DFT-PBEsol predicts that monoclinic Ga₂Si₂O₇ (space group C2/m) (keeping the In₂Si₂O₇ lattice) has an average distance from each atom to its closest neighbor of 1.746 Å and a ⟨dNN⟩ (Ga site, 6-fold coordination) of 2.137 Å.

DFT-HSE06 predicts that CaY2ZrO6 (space group R3) (+6.75% shear strain between [0001] and [11-20]) has an average distance from each atom to its closest neighbor of 2.141 Å, a shortest Ca nearest-neighbour distance of 2.251 Å and a longest center-to-vertex distance in the Ca coordination polyhedron of 2.581 Å.

DFT-r2SCAN gives rhombohedral WMoSi₃C₅ (space group R3m) (under biaxial strain of -4.5% in the (0001) plane, other dimensions fixed) an average distance from each atom to its closest neighbor of 1.861 Å, a shortest Mo nearest-neighbour distance of 1.980 Å and a longest center-to-vertex distance in the Mo coordination polyhedron of 2.075 Å.

DFT-r2SCAN predicts that tetragonal Nb₂Ni (space group P4/nmm) (keeping the Nb₂Pd lattice) has an average distance from each atom to its closest neighbor of 2.743 Å and a ⟨dNN⟩ (Ni site, 14-fold coordination) of 2.908 Å.

DFT-HSE06 predicts that trigonal CsCaSbCl₆ (space group P312) (under biaxial strain of +1% in the (0001) plane, other dimensions fixed) has an average distance from each atom to its closest neighbor of 2.777 Å, a shortest Sb nearest-neighbour distance of 2.666 Å and a longest center-to-vertex distance in the Sb coordination polyhedron of 2.666 Å.

HSE06+D3 gives monoclinic Ga₄TeS₃ (space group Pm) (+3.38% shear deformation between [100] and [010]) an average distance from each atom to its closest neighbor of 2.371 Å, a shortest Te nearest-neighbour distance of 2.586 Å and a longest center-to-vertex distance in the Te coordination polyhedron of 2.611 Å.

DFT-r2SCAN gives paramelaconite (Cu₄O₃) (uniaxial [100] strain of +1.5%, laterally clamped) an average distance from each atom to its closest neighbor of 1.865 Å, a shortest Cu nearest-neighbour distance of 1.830 Å and a longest center-to-vertex distance in the Cu coordination polyhedron of 1.995 Å.

DFT-r2SCAN predicts that orthorhombic CoNiSi₂ (space group Pmc2₁) (under biaxial strain of +1% in the (001) plane, other dimensions fixed) has an average distance from each atom to its closest neighbor of 2.270 Å, a shortest Si nearest-neighbour distance of 2.256 Å and a longest center-to-vertex distance in the Si coordination polyhedron of 2.607 Å.

DFT-r2SCAN gives Y2Nb3FeGe4 (space group C222) (on the lattice of Y2TaNb3Ge4) an average distance from each atom to its closest neighbor of 2.699 Å and a ⟨dNN⟩ (Fe site, 8-fold coordination) of 2.729 Å.

HSE06+D3 predicts that 3R-MoS₂ (+2.25% shear deformation between [11-20] and [0001]) has an average distance from each atom to its closest neighbor of 2.380 Å, a shortest S nearest-neighbour distance of 2.380 Å and a longest center-to-vertex distance in the S coordination polyhedron of 2.382 Å.

DFT-r2SCAN gives orthorhombic Ni₂CuAl (space group Pmmn) (keeping the Ni₂CuSn lattice) an average distance from each atom to its closest neighbor of 2.576 Å and a ⟨dNN⟩ (Al site, 12-fold coordination) of 2.647 Å.

DFT-HSE06 gives monoclinic Al₂Ga₂S₅Se (space group C2) (under biaxial strain of +1.5% in the (001) plane, other dimensions fixed) an average distance from each atom to its closest neighbor of 2.414 Å, a shortest Se nearest-neighbour distance of 2.545 Å and a longest center-to-vertex distance in the Se coordination polyhedron of 2.582 Å.

DFT-r2SCAN predicts that tetragonal Cu₅Zn₄In (space group P4/mmm) (uniaxial [110] strain of +1.6%, laterally clamped) has an average distance from each atom to its closest neighbor of 2.558 Å, a shortest In nearest-neighbour distance of 2.788 Å and a longest center-to-vertex distance in the In coordination polyhedron of 3.148 Å.

DFT-PBEsol gives LiSc4Co2 (space group R-3m) (on the lattice of LiSc4Ir2) an average distance from each atom to its closest neighbor of 2.713 Å and a ⟨dNN⟩ (Co site, 11-fold coordination) of 2.876 Å.

DFT-PBEsol predicts that triclinic CdGaAlSe₂TeS (space group P1) (keeping the MgGaAlSe₂TeS lattice) has an average distance from each atom to its closest neighbor of 2.408 Å and a ⟨dNN⟩ (Cd site, 4-fold coordination) of 2.656 Å.

DFT-r2SCAN predicts that orthorhombic Ca₄AgTiN₂ (space group Amm2) (keeping the Ca₄AgSnN₂ lattice) has an average distance from each atom to its closest neighbor of 2.468 Å and a ⟨dNN⟩ (Ti site, 2-fold coordination) of 2.726 Å.